* SrPd₃P in C2/m, Pᵢ×, supercell of 30 atoms: r²SCAN density of states within about 0.4 eV of the Fermi energy 0.333 states/eV per atom
* ScTiRh in P4/nmm, Ir substituting for Rh, 1 in 8: HISS density of states within about 0.4 eV of the Fermi energy 0.428 states/eV per atom
* Sc₃Co₂Ga in P4/mmm, Sc_Ga×, supercell of 24 atoms: rev-vdW-DF2 (remark: doubtful: the run may have ended in a false, metastable or unconverged electronic or spin state) density of states within about 0.4 eV of the Fermi energy 0.826 states/eV per atom, net spin magnetic moment per cell 0.002 Bohr magnetons, largest local spin magnetic moment μ_spin 0.008 Bohr magnetons
* dinickel germanide in P6₃/mmc: HSE12s density of states within about 0.4 eV of the Fermi energy 0.372 states/eV per atom
* PdIn in C2/m: GAM density of states within about 0.4 eV of the Fermi energy 0.377 states/eV per atom
* Ba₅V₅O₁₄ in P3̄m1, As_O (2-fold site), 1 in every 14 substituted: TM density of states within about 0.4 eV of the Fermi energy 0.258 states/eV per atom, spin polarization near the Fermi level 78.93 %, net spin magnetic moment per cell 6 Bohr magnetons, largest local spin magnetic moment μ_spin 1.930 Bohr magnetons
* Pd₂ZrSi₂ in I4/mmm: HISS density of states within about 0.4 eV of the Fermi energy 0.347 states/eV per atom
* BaTi₄S₈ in R3̄m, Baᵢ×, supercell of 26 atoms: HSE density of states within about 0.4 eV of the Fermi energy 0.439 states/eV per atom
* Ni₆BSi₂ in P31m, B_Ni× (12-fold site), supercell of 27 atoms: vdW-DF3-opt2 density of states within about 0.4 eV of the Fermi energy 0.318 states/eV per atom
* Au₄Cu₂Li₃ in C2/m: r2SCAN+SOC density of states within about 0.4 eV of the Fermi energy 0.249 states/eV per atom
* Sc4AsSb2Bi in P2/m, neutral Sb vacancy (site 2 of 2), 32-atom cell: GGA-PBEsol density of states within about 0.4 eV of the Fermi energy 0.310 states/eV per atom
* WMoCrC₃ in P6̄, Ni_Cr, 1 in every 6 substituted: MS-B86bl density of states within about 0.4 eV of the Fermi energy 0.351 states/eV per atom
* TiPtPd in Pnma, Ti_Pd×, supercell of 24 atoms: HSE density of states within about 0.4 eV of the Fermi energy 0.437 states/eV per atom
* MAX-phase Ti₂GaN, Zr_Ti, 1 in every 16 substituted: r2SCAN+SOC density of states within about 0.4 eV of the Fermi energy 0.418 states/eV per atom
* Sc2AsSb in R-3m: mTASK density of states within about 0.4 eV of the Fermi energy 0.110 states/eV per atom
* HfZr₂TiN₄ in P3m1, Hf_Ti×, supercell of 32 atoms: r2SCAN-L density of states within about 0.4 eV of the Fermi energy 0.291 states/eV per atom